{"formula": "orthorhombic SrPb2Zr3F18", "sg": "Immm, orthorhombic", "xc": "r²SCAN", "mean atomic volume [Å3/atom]": 22}
{"formula": "(11-20) rhombohedral RbNbCl6 surface", "sg": "R-3m, rhombohedral", "case": "19.2 Å thick", "xc": "HSE", "CBM depth below vacuum [eV]": 5.0}
{"formula": "(11-20) trigonal BaLa2Co surface", "sg": "P-3m1, trigonal", "case": "4.1 Å thick", "xc": "HSE", "vacuum work function [eV]": 2.4}
{"formula": "tetragonal Hf2NbPd9", "sg": "P4/mmm, tetragonal", "case": "Ti substituting for Hf (Ti_{Hf}), 1 in every 4 substituted", "xc": "HSE", "ΔE_sub [eV]": 0.4}